formula; space group; case; theory; remark; result; lab value
BN; P-6m2, no. 187; -; rev-vdW-DF2; doubtful; c 6.474 Å; a = 2.504, c = 6.661 Å (α, hexagonal)
Ge2SSe; R3m; Cu substituting for Ge (site 1 of 2), 25% Cu; LDA; doubtful; "c 19.40 Å; average distance from the dopant site to its 6 nearest neighbors 2.669 Å; lattice volume change on a per-atom basis -4.491 %"; -
trigonal Se; P3221; P substituting for Se, 11.1% P; r2SCAN+D3(BJ); -; "c 5.075 Å; average distance from the dopant site to its 2 nearest neighbors 2.249 Å; lattice volume change on a per-atom basis -4.442 %"; -
HgSe; P3_221, no. 154; P-for-Se substitution, substituted fraction x = 1/12; PBE; doubtful; c 9.875 Å; -
anti-CdI2-type Ti2O; P-3m1, no. 164; W-for-Ti substitution, doped with 25% tungsten; PBE; -; "c 5.028 Å; average distance from the dopant site to its 3 nearest neighbors 2.367 Å; lattice volume change on a per-atom basis 1.615 %"; -
ZnTe; I-4m2, no. 119; Cl-for-Te substitution, 25% Cl doping, +1.2% biaxial strain in the (001) plane; PBE; doubtful; c 6.059 Å; -
WTaTe4; P-6m2, no. 187; Sb-for-Te substitution (next to 3 Ta), doped with 6.25% antimony; rev-vdW-DF2; doubtful; "c 14.07 Å; average distance from the dopant site to its 3 nearest neighbors 2.842 Å"; -
ordered SnS1.5Se0.5; P2/m, no. 10; Cl-for-Se substitution, substituted fraction x = 1/4; PBE+D3(BJ); doubtful; c 11.77 Å; -
trigonal Te; -; substitutional As atom, +1% biaxial strain in the (0001) plane, 1/27 doping; PBE+D3(BJ); doubtful: the k-mesh, or the interpolation on it, may be too coarse; "c 5.938 Å; average distance from the dopant site to its 2 nearest neighbors 2.748 Å; lattice volume change on a per-atom basis -1.208 %"; -
Te2GeO6; P21/c; F substituting for O (site 1 of 3), 8.33% F; PBEsol; doubtful; "c 8.829 Å; lattice volume change on a per-atom basis 5.060 %"; -
Al2Cu2Ti3; I4mm, no. 107; Pt-for-Cu substitution (site 2 of 2), doped with 25% platinum; r2SCAN; doubtful: two programs disagree under PBEsol; c 25.00 Å; -
CSi3; P-4m2; Co substituting for Si (next to 2 C), 1 in 24; PBEsol; -; "c 5.215 Å; average distance from the dopant site to its 2 nearest neighbors 1.995 Å; lattice volume change on a per-atom basis -3.724 %"; -